{"formula": "Cs3Au3As2", "sg": "R-3m, #166", "xc": "hybrid DFT (HSE06)", "calculated band gap [eV]": 1.85}
{"formula": "YRuAl11", "sg": "C2/m, #12", "xc": "DFT (r2SCAN)", "calculated band gap [eV]": 0.00}
{"formula": "Tl3BrCl2", "sg": "Immm", "xc": "hybrid DFT (HSE06)", "calculated band gap [eV]": 2.87}
{"formula": "PdC10N2H8Br2Cl2", "sg": "P-1, #2", "xc": "r2SCAN+rVV10", "calculated band gap [eV]": 2.79}